Calculated properties

When Ni2ErGe2 (space group I4/mmm, tetragonal) is calculated with r²SCAN, the electronic density of states at the Fermi level N(E_F) is 0.60 per eV per atom.

When InCuRhSc (space group F-43m, cubic) is calculated with r²SCAN, the λ_dip (reflectance) is 520 nm and the reflectivity at the dip is 37 %.